Simulation summary

orthorhombic yttrium(III) fluoride (space group #62) by PBEsol, at the ground state's structure => predicted Ce³⁺ 5d level position below the host CBM 1.07 eV
YSF (yttrium sulfofluoride) (space group #198) by PBEsol, at the ground state's structure => predicted Ce³⁺ 5d level position below the host CBM 0.90 eV